Computed values

Within MS2, B₆MgNb₂ (space group P6/mmm, hexagonal) is found to have a density of states within about 0.2 eV of the Fermi energy of 0.173 states/eV per atom.
Within SCAN, CNTa₂V₂ (space group Pm, monoclinic) is found to have a density of states within about 0.2 eV of the Fermi energy of 0.512 states/eV per atom.
La3Ge (space group I4/mmm) (on the lattice of La3Sn) was studied in HSE06, where its density of states within about 0.2 eV of the Fermi energy equals 1.016 states/eV per atom and its ⟨vF⟩ equals 4.319 10⁵ m/s.
Within OFR2, AlO₆ScSr₂ (space group Fm3̄m, cubic) is found to have a density of states within about 0.2 eV of the Fermi energy of 0.782 states/eV per atom.
Within SCAN, CMo₃NRu (space group Imm2, orthorhombic) (same cell size and shape as TiMo₃CN) is found to have a density of states within about 0.2 eV of the Fermi energy of 0.524 states/eV per atom.
Within PBEsol, CuNb₂OS₅ (space group P1, triclinic) (+4.5% axial strain along [010] at fixed cross-section) is found to have a density of states within about 0.2 eV of the Fermi energy of 0.290 states/eV per atom, a strain energy of 10.70 meV atom⁻¹ and a longitudinal stress in uniaxial tension (+) or compression (−) of 3.667 GPa.
Within MS1, FeV₂ (space group Fmmm, orthorhombic) is found to have a density of states within about 0.2 eV of the Fermi energy of 0.853 states/eV per atom, a ⟨vF⟩ of 3.858 10⁵ m/s, an electron spin polarization in an energy window around EF of 37.05 % and a max. atomic spin moment ms of 1.742 Bohr magnetons.
BiGa₃P₂ (space group P3m1, trigonal) (same cell size and shape as Ga₃P₂Sb) was studied in PBEsol+D3(BJ), where its density of states within about 0.2 eV of the Fermi energy equals 0.187 states/eV per atom.
Within HSE06, Rh3CuAl4 (space group P4/mmm) is found to have a density of states within about 0.2 eV of the Fermi energy of 0.163 states/eV per atom, a G_Hill of 105.8 GPa, a Young's modulus E in the Hill approximation of 266.8 GPa, an elastic modulus C11 of 328.9 GPa, an elastic modulus C12 of 120.4 GPa and an elastic modulus C13 of 127.6 GPa.
Within LDA, Al₃CuGe₂Mg₃ (space group P6̄2m, hexagonal) is found to have a density of states within about 0.2 eV of the Fermi energy of 0.305 states/eV per atom.
InY₂Zn (space group P4/mmm, tetragonal) (uniaxial strain ∥ [001]: +2.4%) was studied in HISS, where its density of states within about 0.2 eV of the Fermi energy equals 0.520 states/eV per atom, its ⟨vF⟩ equals 4.931 10⁵ m/s, its strain energy equals 3.161 meV atom⁻¹ and its longitudinal stress in uniaxial tension (+) or compression (−) equals 1.612 GPa.
Within LDA, N₅NbTa₄ (space group P6̄m2, hexagonal) is found to have a density of states within about 0.2 eV of the Fermi energy of 0.050 states/eV per atom.